Calculated properties

When gaseous SbCl3(OMe2)⁺ (doublet, cation of: trichloro(dimethyl ether)antimony) is calculated with ωB97X-D3(BJ), the zero-point energy is 2.337 eV.
We ran ωB97X-D3(BJ) on gaseous TaO(OH)(OtBu)2 (name: bis(tert-butoxo)(hydroxo)oxotantalum) and found that its zero-point energy is 7.327 eV.
When gaseous Y(NH2)(NMe2)2⁺ (doublet, cation of: amidobis(dimethylamido)yttrium) is calculated with ωB97X-D3(BJ), the zero-point energy is 5.051 eV.
We ran ωB97X-D3(BJ) on gaseous BMe3(NHMe2) (name: (dimethylamine)trimethylboron) and found that its zero-point energy is 5.801 eV.